First-principles data

Task: estimate the PET-OMAD-S (machine-learned potential) result for the (110) surface of orthorhombic S4 Sn1 Ti1 (Imma, orthorhombic) (12.5 Å film).
Answer: specific surface energy 0.37 J/m^2

Q: What does EAM (force field) give for the (110) surface of Ta (Im-3m) (4.7 Å film)?
A: The specific surface energy is 1.95 J/m^2.
In the lab, Ta (Im-3m) shows a mean surface energy of 2.5 J/m² (solid at melting point).

Q: What does r²SCAN give for the (100) surface of tetragonal Ba1 Ge1 In2 Si1 (I4mm, tetragonal) (6.9 Å film) (remark: doubtful: it includes the strain energy of another functional's geometry)?
A: The specific surface energy is 0.43 J/m^2.

Q: What does PET-OMat-S (machine-learned potential) give for the (110) surface of zinc blende gallium phosphide (3.8 Å film)?
A: The specific surface energy is 0.58 J/m^2.
In experiments on it, the surface energy is 1.5 J/m² (single crystal, (110) face, indentation bend fracture).

Task: estimate the r²SCAN result for the (11-20) surface of rhombohedral B3 In1 P2 Sb2 (R3m, rhombohedral) (7.4 Å film).
Answer: specific surface energy 0.66 J/m^2

Task: estimate the CHGNet 0.3.0+D3(BJ) (machine-learned potential) result for the (0001) surface of ilmenite-type LiNbO3 (R-3) (18.9 Å film).
Answer: specific surface energy 0.49 J/m^2

Task: estimate the MACE-MPA-0 (machine-learned potential) result for the (11-20) surface of trigonal Co2 Ni1 Si6 (P-3m1, trigonal) (7.6 Å film).
Answer: specific surface energy 1.46 J/m^2

Task: estimate the PBEsol+D3(BJ) result for the (0001) surface of rhombohedral lutetium oxyfluoride (LuOF) (R-3m, rhombohedral) (12.4 Å film).
Answer: specific surface energy 1.58 J/m^2

Q: What does GGA-PBE give for the (101) surface of tetragonal diiron boride (Fe₂B) (I4/mcm, tetragonal) (8.0 Å film) (remark: doubtful: it includes the strain energy of another functional's geometry)?
A: The specific surface energy is 2.64 J/m^2.

Q: What does r2SCAN+rVV10 give for the (11-20) surface of wurtzite cadmium oxide (P6₃mc, hexagonal) (7.3 Å film) (remark: doubtful: it includes the strain energy of another functional's geometry)?
A: The specific surface energy is 1.08 J/m^2.
Measurements on CdO (Fm-3m) find a mean surface energy of 0.5 J/m² (rough surface enthalpy from heat of dissolution of powder, heat of solution calorimetry).

Task: estimate the LDA result for the (110) surface of AlSb (Cmcm) (4.2 Å film) (remark: doubtful: it includes the strain energy of another functional's geometry).
Answer: specific surface energy 0.42 J/m^2

Q: What does MACE-MPA-0 (machine-learned potential) give for the (010) surface of monoclinic Cu1 F4 Na2 (P2₁/c, monoclinic) (4.6 Å film)?
A: The specific surface energy is 0.39 J/m^2.